Computed values

an AlTi4N3 (0001) (P63/mmc)/Mo2C (010) (Pbcn) junction was studied in r²SCAN+rVV10, where its interfacial work of separation equals 5.17 J/m², its minimum interfacial distance equals 2.08 Å and its work function difference (AlTi4N3 minus Mo2C) equals 0.481 eV.